## tetragonal SnO, Pt interstitial (Pt_i)
r2SCAN+rVV10 results
nearest-neighbor Pt-Sn distance (charge state 0): 2.47 Å

## cyclo[C(CH3)CH2CH2CH2CH]* → cyclo[C(CH3)CH2CH2CHCH]* + H* on Ru(0001)
optB88-vdW//rev-vdW-DF2 results
remark: not checked against measurements
ΔrE for separately adsorbed species: -0.37 eV